Q: What does DFT (r2SCAN) give for BaSi6N8O in Imm2 (-3.6% biaxial strain in the (001) plane, other dimensions held)?
A: The minimum optical phonon frequency ω_min at the Γ point (imaginary modes negative) is 87.60 cm⁻¹, the mean clamped-ion dielectric constant is 3.992 and the directionally averaged long-wavelength refractive index is 1.998.

Task: estimate the SOGGA result for Au4Si in I-42m.
Answer: ρ × λ parallel to the c axis 31.11 10⁻¹⁶ Ω m²

Task: estimate the DFT (PBEsol) result for Fr2AgAsCl6 in Fm-3m (+1.2% equibiaxial strain in (001)).
Answer: mean atomic volume 28 Å3/atom

Q: What does hybrid DFT (HSE06) give for Zr2Nb4C3 in P-3m1?
A: The ΔH_f is -0.6 eV atom⁻¹.